Relaxed structures from a DFT study of NH2NH adsorbed on Ru(0001) precovered with 2.9 tmm per nm²

They can include metastable forms and reference structures, such as a clean host or a free molecule. Learned potentials proposed many of the starting structures, and made any amorphous part.

A slab (C12H21N2Ru64), relaxed in rev-vdW-DF2 with the first 32 atoms held:
99
Lattice="10.8425 0 0 -5.4212 9.3898 0 0 0 22.5" pbc="T T F"
Ru 0 1.565 6
Ru 2.711 1.565 6
Ru 5.421 1.565 6
Ru 8.132 1.565 6
Ru -1.355 3.912 6
Ru 1.355 3.912 6
Ru 4.066 3.912 6
Ru 6.777 3.912 6
Ru -2.711 6.26 6
Ru 0 6.26 6
Ru 2.711 6.26 6
Ru 5.421 6.26 6
Ru -4.066 8.607 6
Ru -1.355 8.607 6
Ru 1.355 8.607 6
Ru 4.066 8.607 6
Ru 1.355 0.783 8.138
Ru 4.066 0.783 8.138
Ru 6.777 0.783 8.138
Ru 9.487 0.783 8.138
Ru 0 3.13 8.138
Ru 2.711 3.13 8.138
Ru 5.421 3.13 8.138
Ru 8.132 3.13 8.138
Ru -1.355 5.477 8.138
Ru 1.355 5.477 8.138
Ru 4.066 5.477 8.138
Ru 6.777 5.477 8.138
Ru -2.711 7.825 8.138
Ru 0 7.825 8.138
Ru 2.711 7.825 8.138
Ru 5.421 7.825 8.138
Ru 2.7 1.558 10.244
Ru 4.058 8.615 10.247
Ru 0.021 1.547 10.287
Ru 5.429 1.557 10.266
Ru 8.122 1.564 10.271
Ru -1.36 3.914 10.27
Ru 1.363 3.903 10.265
Ru 4.069 3.909 10.278
Ru 6.78 3.894 10.265
Ru 5.422 6.245 10.255
Ru -2.698 6.262 10.263
Ru -0.003 6.261 10.252
Ru 2.716 6.254 10.261
Ru -4.053 8.631 10.272
Ru -1.357 8.595 10.266
Ru 1.351 8.604 10.279
Ru 4.04 0.742 12.32
Ru 9.482 0.796 12.3
Ru -0.016 3.119 12.295
Ru 2.696 3.068 12.329
Ru 4.066 5.47 12.301
Ru 6.819 5.478 12.295
Ru 2.713 7.846 12.292
Ru 5.366 7.787 12.299
Ru 6.763 0.769 12.371
Ru 8.145 3.126 12.356
Ru 5.41 3.162 12.359
Ru -1.325 5.451 12.362
Ru 1.402 5.464 12.352
Ru -2.754 7.758 12.364
Ru 0.012 7.801 12.371
Ru 1.263 0.817 12.623
N 2.345 1.938 14.035
C -3.688 7.222 14.309
C 4.619 7.221 14.323
N 3.439 1.061 14.378
C 5.866 7.935 14.394
C 0.427 0.015 14.503
C 6.685 0.998 14.525
C 6.768 2.439 14.504
C 8.071 3.045 14.51
C 5.617 3.329 14.504
C -0.884 5.3 14.474
C 1.598 5.436 14.524
C 0.324 6.095 14.49
H 7.036 6.136 14.533
C 0.227 7.54 14.514
H 4.625 6.149 14.585
H 10.25 0.389 14.723
H 3.727 7.75 14.69
H -0.703 4.264 14.785
H 5.876 4.346 14.823
H 3.087 0.217 14.852
H 5.763 0.563 14.91
H 1.838 2.248 14.878
H 8.883 2.413 14.894
H 8.084 4.049 14.93
H 1.593 4.408 14.899
H 2.438 6.022 14.9
H 1.128 8.025 14.897
H 7.569 0.515 14.964
H 4.128 1.529 14.981
H 4.711 3.024 15.039
H -1.726 5.746 15.016
H -2.89 7.591 14.982
H -0.683 7.92 14.999
H 1.087 0.393 15.307

A slab (C12H21N2Ru64), relaxed in rev-vdW-DF2 with the first 32 atoms held:
99
Lattice="10.8425 0 0 -5.4212 9.3898 0 0 0 22.5" pbc="T T F"
Ru 0 1.565 6
Ru 2.711 1.565 6
Ru 5.421 1.565 6
Ru 8.132 1.565 6
Ru -1.355 3.912 6
Ru 1.355 3.912 6
Ru 4.066 3.912 6
Ru 6.777 3.912 6
Ru -2.711 6.26 6
Ru 0 6.26 6
Ru 2.711 6.26 6
Ru 5.421 6.26 6
Ru -4.066 8.607 6
Ru -1.355 8.607 6
Ru 1.355 8.607 6
Ru 4.066 8.607 6
Ru 1.355 0.783 8.138
Ru 4.066 0.783 8.138
Ru 6.777 0.783 8.138
Ru 9.487 0.783 8.138
Ru 0 3.13 8.138
Ru 2.711 3.13 8.138
Ru 5.421 3.13 8.138
Ru 8.132 3.13 8.138
Ru -1.355 5.477 8.138
Ru 1.355 5.477 8.138
Ru 4.066 5.477 8.138
Ru 6.777 5.477 8.138
Ru -2.711 7.825 8.138
Ru 0 7.825 8.138
Ru 2.711 7.825 8.138
Ru 5.421 7.825 8.138
Ru 2.713 1.549 10.25
Ru 1.357 3.908 10.244
Ru -0.004 1.546 10.275
Ru 5.435 1.559 10.267
Ru 8.139 1.561 10.254
Ru -1.366 3.913 10.259
Ru 4.062 3.922 10.262
Ru 6.78 3.921 10.266
Ru -2.716 6.26 10.265
Ru -0.004 6.262 10.264
Ru 2.727 6.26 10.257
Ru 5.416 6.258 10.272
Ru -4.072 8.599 10.268
Ru -1.354 8.602 10.287
Ru 1.367 8.603 10.267
Ru 4.074 8.602 10.275
Ru 1.391 0.822 12.349
Ru 4.094 0.8 12.325
Ru -0.017 3.129 12.276
Ru 2.684 3.078 12.292
Ru 5.418 3.156 12.286
Ru 1.293 5.418 12.332
Ru -1.36 5.48 12.295
Ru 0.02 7.84 12.315
Ru 2.651 7.788 12.346
Ru 6.767 0.805 12.364
Ru 9.477 0.767 12.373
Ru 8.136 3.148 12.352
Ru 4.007 5.426 12.39
Ru 6.766 5.471 12.371
Ru -2.681 7.828 12.361
Ru 5.417 7.846 12.379
N 2.255 1.886 14.015
C 1.853 7.294 14.322
N 3.57 1.393 14.361
C 1.985 5.833 14.42
C 9.321 0.83 14.533
C 6.787 1.038 14.512
C 8.12 1.616 14.5
C 8.211 3.047 14.508
C 0.79 5.041 14.457
C 3.336 5.258 14.484
C 6.841 5.659 14.518
C -3.957 7.092 14.491
H 0.807 7.617 14.538
C -2.659 7.73 14.508
C 5.706 7.911 14.516
H 4.147 2.16 14.735
H 0.861 4.003 14.798
H -0.13 5.54 14.789
H -4.941 8.934 14.843
H -0.65 1.359 14.94
H 6.045 1.768 14.862
H 1.75 2.205 14.856
H -1.696 3.464 14.902
H 7.323 3.509 14.931
H 3.35 4.234 14.882
H 7.775 5.248 14.898
H -1.84 7.11 14.896
H 3.789 9.219 14.94
H 6.677 0.081 15.024
H 5.952 5.196 14.958
H 4.044 5.884 15.039
H 4.828 7.473 14.997
H 2.535 7.865 14.971
H -2.711 8.697 15.01
H 3.546 0.628 15.05

A slab (C12H21N2Ru64), relaxed in rev-vdW-DF2 with the first 32 atoms held:
99
Lattice="10.8425 0 0 -5.4212 9.3898 0 0 0 22.5" pbc="T T F"
Ru 0 1.565 6
Ru 2.711 1.565 6
Ru 5.421 1.565 6
Ru 8.132 1.565 6
Ru -1.355 3.912 6
Ru 1.355 3.912 6
Ru 4.066 3.912 6
Ru 6.777 3.912 6
Ru -2.711 6.26 6
Ru 0 6.26 6
Ru 2.711 6.26 6
Ru 5.421 6.26 6
Ru -4.066 8.607 6
Ru -1.355 8.607 6
Ru 1.355 8.607 6
Ru 4.066 8.607 6
Ru 1.355 0.783 8.138
Ru 4.066 0.783 8.138
Ru 6.777 0.783 8.138
Ru 9.487 0.783 8.138
Ru 0 3.13 8.138
Ru 2.711 3.13 8.138
Ru 5.421 3.13 8.138
Ru 8.132 3.13 8.138
Ru -1.355 5.477 8.138
Ru 1.355 5.477 8.138
Ru 4.066 5.477 8.138
Ru 6.777 5.477 8.138
Ru -2.711 7.825 8.138
Ru 0 7.825 8.138
Ru 2.711 7.825 8.138
Ru 5.421 7.825 8.138
Ru 2.708 1.565 10.239
Ru 8.12 1.571 10.248
Ru 0.022 1.563 10.272
Ru 5.423 1.563 10.277
Ru -1.345 3.908 10.266
Ru 1.355 3.907 10.279
Ru 4.071 3.916 10.262
Ru 6.768 3.916 10.263
Ru -2.709 6.249 10.268
Ru 0.002 6.245 10.254
Ru 2.712 6.247 10.285
Ru 5.42 6.249 10.282
Ru -4.065 8.625 10.28
Ru -1.358 8.599 10.261
Ru 1.359 8.603 10.257
Ru 4.067 8.595 10.256
Ru 4.052 0.749 12.31
Ru 9.405 0.747 12.316
Ru 6.777 0.79 12.293
Ru 2.689 3.074 12.333
Ru 8.134 3.155 12.291
Ru -2.714 7.809 12.294
Ru 2.714 7.814 12.292
Ru 5.45 7.847 12.318
Ru 0.019 7.853 12.348
Ru -0.081 3.092 12.381
Ru 5.435 3.105 12.365
Ru -1.362 5.502 12.363
Ru 1.35 5.474 12.374
Ru 4.045 5.46 12.367
Ru 6.79 5.489 12.36
Ru 1.321 0.755 12.525
N 2.341 1.894 14.014
C 0.295 0.029 14.313
C 8.656 0.348 14.377
C 9.964 0.944 14.393
N 3.416 1.001 14.359
C -0.732 2.418 14.418
H 5.353 8.35 14.38
C 5.599 3.257 14.511
C 5.506 4.705 14.489
C 4.213 5.331 14.519
C 6.709 5.481 14.514
C 1.262 5.709 14.527
C -1.234 5.87 14.491
C 0.063 6.504 14.493
C 0.137 7.943 14.514
H 7.801 0.946 14.723
H 3.171 8.678 14.666
H 3.039 0.145 14.791
H -1.668 2.898 14.755
H -2.027 6.547 14.825
H 1.812 2.174 14.852
H 6.555 2.873 14.892
H 3.416 4.683 14.89
H 7.562 4.94 14.923
H 2.124 6.252 14.913
H 6.615 6.5 14.91
H 1.073 8.366 14.886
H 4.112 1.432 14.982
H 1.152 4.713 14.971
H -1.268 4.903 15.003
H 4.197 6.336 14.961
H -0.739 8.425 14.954
H 1.027 0.11 15.14
H 0.085 2.811 15.05
H 4.753 2.839 15.068

A slab (C12H21N2Ru64), relaxed in rev-vdW-DF2 with the first 32 atoms held:
99
Lattice="10.8425 0 0 -5.4212 9.3898 0 0 0 22.5" pbc="T T F"
Ru 0 1.565 6
Ru 2.711 1.565 6
Ru 5.421 1.565 6
Ru 8.132 1.565 6
Ru -1.355 3.912 6
Ru 1.355 3.912 6
Ru 4.066 3.912 6
Ru 6.777 3.912 6
Ru -2.711 6.26 6
Ru 0 6.26 6
Ru 2.711 6.26 6
Ru 5.421 6.26 6
Ru -4.066 8.607 6
Ru -1.355 8.607 6
Ru 1.355 8.607 6
Ru 4.066 8.607 6
Ru 1.355 0.783 8.138
Ru 4.066 0.783 8.138
Ru 6.777 0.783 8.138
Ru 9.487 0.783 8.138
Ru 0 3.13 8.138
Ru 2.711 3.13 8.138
Ru 5.421 3.13 8.138
Ru 8.132 3.13 8.138
Ru -1.355 5.477 8.138
Ru 1.355 5.477 8.138
Ru 4.066 5.477 8.138
Ru 6.777 5.477 8.138
Ru -2.711 7.825 8.138
Ru 0 7.825 8.138
Ru 2.711 7.825 8.138
Ru 5.421 7.825 8.138
Ru 0.007 6.252 10.228
Ru 0.007 1.552 10.293
Ru 2.712 1.554 10.272
Ru 5.419 1.569 10.266
Ru 8.153 1.558 10.26
Ru -1.342 3.899 10.264
Ru 1.36 3.906 10.266
Ru 4.075 3.901 10.267
Ru 6.78 3.909 10.255
Ru 2.707 6.248 10.267
Ru -2.712 6.267 10.279
Ru 5.427 6.267 10.276
Ru -4.059 8.605 10.268
Ru -1.359 8.608 10.263
Ru 1.365 8.59 10.251
Ru 4.079 8.601 10.259
Ru 4.125 0.78 12.347
Ru 6.773 0.765 12.264
Ru 2.736 3.141 12.321
Ru 5.475 3.144 12.348
Ru 8.082 3.13 12.334
Ru -1.338 5.492 12.296
Ru 4.075 5.469 12.289
Ru 6.775 5.487 12.328
Ru 0.017 7.804 12.274
Ru 1.394 0.79 12.383
Ru 9.466 0.772 12.369
Ru -0.026 3.104 12.362
Ru 1.342 5.426 12.429
Ru -2.675 7.813 12.367
Ru 2.671 7.822 12.354
Ru 5.389 7.806 12.377
N 6.789 3.353 14.02
C 0.043 5.825 14.224
C 2.195 4.515 14.323
C 0.74 4.567 14.425
N 6.787 4.754 14.397
H -1.062 5.685 14.368
C 9.258 0.627 14.514
C 4.311 0.664 14.503
C 1.83 0.794 14.506
C -0.066 3.367 14.504
H 2.626 3.509 14.518
C 4.897 7.695 14.493
C -2.467 7.938 14.522
C 2.42 7.986 14.506
C 3.726 8.574 14.495
C -2.386 9.382 14.497
H 0.371 6.74 14.725
H 5.162 0.064 14.847
H 2.798 5.271 14.834
H 4.637 6.671 14.81
H 1.613 8.659 14.819
H 8.352 1.131 14.878
H 4.316 1.681 14.913
H 2.027 1.798 14.886
H 6.791 2.743 14.851
H -1.091 3.535 14.857
H 5.942 4.995 14.935
H 7.627 4.998 14.943
H -1.568 7.47 14.927
H 0.985 0.334 15.02
H 10.154 1.031 14.976
H 0.405 2.536 15.021
H 2.349 7.005 14.976
H -3.375 7.526 14.969
H 5.748 8.067 15.068
